First-principles data

| Crystal | Space group | Case | Theory | Remark | Result |
|---|---|---|---|---|---|
| intermetallic Mg3Zn2Cu | Cmmm, no. 65 | - | DFT-PBEsol | - | DOS near EF (about ±0.2 eV) 0.289 states/eV per atom |
| intermetallic GaAg3 | P-6m2, no. 187 | - | DFT-HSE06 | - | DOS near EF (about ±0.2 eV) 0.226 states/eV per atom |
| intermetallic MoPt | Pmma, no. 51 | +1% uniaxial deformation along [001] | DFT-r2SCAN | - | DOS near EF (about ±0.2 eV) 0.644 states/eV per atom; average Fermi velocity 4.083 10⁵ m/s; elastic strain energy 1.792 meV atom⁻¹; uniaxial tensile stress (negative in compression) 4.034 GPa |
| Ca2ScRuO6 | Fm-3m | - | DFT (LDA) | not the ground state | DOS near EF (about ±0.2 eV) 0.505 states/eV per atom; degree of spin polarisation around EF 5.10 %; largest local magnetic moment (spin contribution) 0.717 Bohr magnetons |